Computed values

## Lu$_2$ReB$_6$ [Pmma, orthorhombic]
r2SCAN meta-GGA results
volumetric mass density: 10.78 g cm⁻³
signed distance to the hull of all other phases (positive above): 42 meV atom⁻¹
cohesive energy per atom: 6.63 eV/atom
DOS at the Fermi level: 0.21 per eV per atom